Computed values

La4O4Te3 (No. 38) by DFT-r2SCAN -> number of electrons in occupied 5d states per La atom 1.3, centroid of the occupied La 5d PDOS (E_VBM = 0) -3.81 eV, number of electrons in occupied 4f states per La atom 0.2, centroid of the occupied La 4f PDOS (E_VBM = 0) -3.03 eV, number of electrons in occupied 2p states per O atom 4.7, centroid of the occupied O 2p PDOS (E_VBM = 0) -3.81 eV
BiSn2Te3Y6 (No. 12) by r2SCAN+rVV10 -> number of electrons in occupied 5p states per Te atom 4.6, occupied Te 5p band centre relative to EF -4.12 eV
U2Co3Al (P63/mmc) by DFT-r2SCAN -> number of electrons in occupied 3p states per Al atom 2.0, occupied Al 3p band centre relative to EF -3.00 eV
Mo10O30Tl3 (No. 12) by r2SCAN+U -> number of electrons in occupied 2p states per O atom 4.7, occupied O 2p band centre relative to EF -4.75 eV